DFT results

[r²SCAN+SOC] CsAuC2 (space group P42/mmc): volume = 30 Å³ per atom